DFT results

crystal  case  functional  remark  ΔE_seg for the most stable segregation site, bulk Ir substitutional reference (negative = attractive) [eV]
Ge-doped Ir Σ5 (310)[001] symmetric tilt grain boundary (fcc)  1 solute atom per 0.94 nm²  RPBE  the same calculation in r2SCAN missed its lab check  -0.79
Zn at the coincidence interface of Ir(111) with N-terminated TiN(111)  one solute atom per 1.02 nm², matched at 16:13 surface cells, rotated by 13.9°, TiN strained by 0.8% and 0.8%  RPBE  not checked against measurements; an idealized interface, with no sites tried inside the TiN  -0.70